[LDA] Ba/W co-substituted Pca2₁ HfO2 (Ba on 6.25% of cation sites, W on 6.25% of cation sites), zero pressure, one Hf28Ba2W2O64 SQS (remark: not checked against measurements; uncertain, as one strain is very soft): B_VRH = 210 GPa, modulus of rigidity (Hill average) = 99 GPa
[LDA] polar orthorhombic (Pca21) Hf0.5Zr0.5O2 with Mg on 6.25% of the cation sites and W on 6.25% of the cation sites, stress-free, one quasi-random Hf14Zr14Mg2W2O64 cell (remark: not checked against measurements): B_VRH = 215 GPa, modulus of rigidity (Hill average) = 107 GPa
[HSE06] Al/V co-substituted Pca2₁ ZrO2 (Al on 3.12% of cation sites, V on 3.12% of cation sites), zero pressure, one Zr30AlVO64 SQS (remark: not checked against measurements): B_VRH = 182 GPa, modulus of rigidity (Hill average) = 90 GPa
[r2SCAN+rVV10] monoclinic P21/c Hf0.75Zr0.25O2 with 3.12% cation-site Ca doping and 1.56% of O sites vacant for charge compensation, zero pressure, one Hf23Zr8CaO63 SQS (remark: not checked against measurements): B_VRH = 189 GPa, modulus of rigidity (Hill average) = 97 GPa
[PBEsol] Tm-doped polar orthorhombic Hf0.5Zr0.5O2 (Pca2₁) with Tm on 6.25% of cation sites and charge-compensating vacancies on 1.56% of O sites, zero pressure, one Hf15Zr15Tm2O63 SQS (remark: not checked against measurements): B_VRH = 209 GPa, modulus of rigidity (Hill average) = 100 GPa
[HSE06] orthorhombic Pca2_1 Hf0.5Zr0.5O2 with Ga and Sc on 3.12% and 3.12% of the cation sites and compensating V_O on 1.56% of the O sites, zero pressure, one Hf15Zr15GaScO63 SQS (remark: not checked against measurements): B_VRH = 206 GPa, modulus of rigidity (Hill average) = 102 GPa
[r2SCAN+rVV10] P21/c monoclinic phase of Hf0.75Zr0.25O2 with Ge dopants occupying 3.12% of cation sites, zero pressure, one Hf23Zr8GeO64 SQS (remark: not checked against measurements): B_VRH = 194 GPa, modulus of rigidity (Hill average) = 97 GPa
[HSE06] Ba/Ta co-substituted Pca2₁ HfO2 (Ba on 6.25% of cation sites, Ta on 12.5% of cation sites), zero pressure, one Hf26Ta4Ba2O64 SQS (remark: not checked against measurements): B_VRH = 157 GPa, modulus of rigidity (Hill average) = 95 GPa
[r2SCAN+rVV10] Ca/Ta co-substituted Pca2₁ Hf0.5Zr0.5O2 (Ca on 3.12% of cation sites, Ta on 6.25% of cation sites), zero pressure, one Zr15Hf14Ta2CaO64 SQS (remark: not checked against measurements): B_VRH = 215 GPa, modulus of rigidity (Hill average) = 112 GPa
[r2SCAN+rVV10] P21/c monoclinic phase of Hf0.75Zr0.25O2 with Ti dopants occupying 3.12% of cation sites, zero pressure, one Hf23Zr8TiO64 SQS (remark: not checked against measurements): B_VRH = 185 GPa, modulus of rigidity (Hill average) = 100 GPa
[r2SCAN+rVV10] tetragonal Hf0.5Zr0.5O2:Ga,P (P42/nmc, 9.38% Ga and 9.38% P relative to all cations), zero pressure, one Hf13Zr13Ga3P3O64 SQS (remark: not checked against measurements; the tetragonal cell is distorted, and is tetragonal only on average): B_VRH = 198 GPa, modulus of rigidity (Hill average) = 64 GPa
[PBEsol] Pca2₁ ZrO2:C (3.12% anion-site substitution, 3.12% of O sites vacant for charge compensation), fully relaxed Zr32C2O60 supercell (remark: not checked against measurements): B_VRH = 209 GPa, modulus of rigidity (Hill average) = 92 GPa